Computed values

Within r²SCAN, OsGe2 (osmium digermanide) in C2/m, No. 12 is found to have a formation energy of -0.1 eV per atom.
Within r²SCAN, Cs2Mg3Sn3O10 in C2/m is found to have a formation energy of -2.1 eV per atom.
Ru2Rh3 in P-3m1, No. 164 was studied in r²SCAN, where its formation energy equals 0.0 eV per atom.
TlAlTe2 in I-4m2, No. 119 was studied in r²SCAN, where its formation energy equals -0.5 eV per atom.
Within GGA-PBE, CrMoCl6 in P-31m, No. 162 is found to have a formation energy of -1.1 eV per atom.
Within r2SCAN+rVV10, HfNb6C in I4/mmm, No. 139 is found to have a formation energy of -0.2 eV per atom.
Within r2SCAN+rVV10, CsOsTeO6 in P2/c, No. 13 is found to have a formation energy of -1.4 eV per atom.
Within r²SCAN, BaFe2OSe2 in P4/mmm, No. 123 is found to have a formation energy of -1.3 eV per atom.
Within HSEsol, NaGaGeSe4 in I-4 is found to have a formation energy of -0.7 eV per atom.
AgP2 (silver diphosphide) in P2_1/c, No. 14 was studied in GGA-PBE, where its formation energy equals 0.0 eV per atom. As measured, it has a formation enthalpy of -10.7 kcal/mol (298 K).
CoCr2O7 in C2, No. 5 was studied in r2SCAN+U, where its formation energy equals -1.6 eV per atom.
Within GGA-PBE, Ir2TaGa in P63/mmc is found to have a formation energy of -0.5 eV per atom.
Within r²SCAN, La2MgBi4 in P-4m2 is found to have a formation energy of -0.8 eV per atom.
Within r2SCAN+rVV10, CdIn2Se4 (cadmium indium selenide) in I-42m, No. 121 is found to have a formation energy of -0.7 eV per atom.
Within r2SCAN+rVV10, K2Zn3Te4 in P4_2/nnm, No. 134 is found to have a formation energy of -0.8 eV per atom.
LiMnBr3 in R3c, No. 161 was studied in r2SCAN+U+rVV10, where its formation energy equals -1.4 eV per atom.
LaCdAlO4 in I4mm, No. 107 was studied in r²SCAN, where its formation energy equals -2.8 eV per atom.
Within GGA-PBE, hausmannite (trimanganese tetroxide) is found to have a formation energy of -1.6 eV per atom. In the lab, it shows a formation enthalpy of -1387.8 kJ/mol, or -2.0548 eV/atom (298 K).
RbInO2 in R-3m was studied in r2SCAN+rVV10, where its formation energy equals -1.8 eV per atom.
Within r²SCAN, CaEuSi2O6 in Fm-3m is found to have a formation energy of -3.0 eV per atom.
Within GGA-PBE, Mg3Sb2 in P-3m1 is found to have a formation energy of -0.4 eV per atom. Experimentally, it has a formation enthalpy of -300.1 kJ/mol.
Li2CaSiO4 in I-42m was studied in r2SCAN+U, where its formation energy equals -3.0 eV per atom.
Within r²SCAN, CsMnCrS2 in Cccm is found to have a formation energy of -1.1 eV per atom.
TiNb2Mo in Fm-3m, No. 225 was studied in r²SCAN, where its formation energy equals 0.0 eV per atom.
Within HSE, Cr3WO6 in R3, No. 146 is found to have a formation energy of -2.0 eV per atom.
NaNO3 (sodium nitrate) in P-1, No. 2 was studied in r²SCAN, where its formation energy equals -1.0 eV per atom. Measurements on NaNO3 (R-3c) find a formation enthalpy of -0.96979 eV/atom (298 K).
Cs2AgSbCl6 (cesium silver antimony chloride) in P4/mmm, No. 123 was studied in r2SCAN+rVV10, where its formation energy equals -1.6 eV per atom.
LiBeN in P6_3/mmc, No. 194 was studied in GGA-PBE, where its formation energy equals -0.8 eV per atom.
Within GGA-PBE, PrFe2Si2 in I4/mmm is found to have a formation energy of -0.6 eV per atom.
CoSBr in F-43m, No. 216 was studied in r2SCAN+rVV10, where its formation energy equals -0.5 eV per atom.
Ba2SrWO6 in F-43m, No. 216 was studied in r²SCAN, where its formation energy equals -2.8 eV per atom.
Li3VO4 (lithium orthovanadate) in I-42m, No. 121 was studied in r2SCAN+D3, where its formation energy equals -2.6 eV per atom.